Calculated properties

reduced-density amorphous InGaZnO4 (ρ = 4.75 g cm⁻³), Zn atom (bonded to 4 O; 3.33 Å from the defect) at interstitial H (charge -1; as a hydroxyl; nearest metals Ga at 2.4 Å, Zn at 2.6 Å, In at 2.8 Å, Zn at 3.3 Å and Zn at 3.4 Å) | r2SCAN (remark: not checked against measurements; a learned potential made the glass; metals trap two of the electrons, and in HSE06 such forms are almost never as stable as charge +1; includes a lasting rearrangement of the glass; without the cell's charged background, about 0.2 eV higher per unit of positive charge; with the core hole its sign may differ) | initial-state Zn 1s binding-energy shift (relative to its element's mean in the defect-free film): -0.20 eV | initial-state Zn 1s binding-energy shift (relative to the same atom without the defect): -0.04 eV